Computed values

Q: What does RPBE+SOC give for a nanosheet of germanium diselenide (GeSe2) (#164) (3 layers thick)?
A: The density of states within about 0.2 eV of the Fermi level is 0.245 states/eV per atom.

Q: What does PBE+D3(BJ) give for Ga5Al3Se8 (#156)?
A: The lattice constant a is 3.756 Å and the lattice constant c is 32.05 Å.

Task: estimate the PBE result for the Si_Ge^0 defect in GeSi2 (#164) (biaxially strained by +1% in the (0001) plane ({111} in cubic notation), cell of 24 atoms, silicon-rich conditions) (remark: doubtful: it includes the strain energy of another functional's geometry).
Answer: formation energy 0.01 eV

Q: What does PET-OMAD-S (machine-learned potential) give for Bi4Se4IBr3 (Pm)?
A: The elastic Debye temperature is 99.72 K.